r²SCAN gives AuSi (C2/m) an abs. cross section per particle volume (small sphere in water, 400–700 nm) of 8.1 μm²/μm³ and an abs. cross section per particle volume (small sphere in water, 700–1350 nm) of 1.7 μm²/μm³.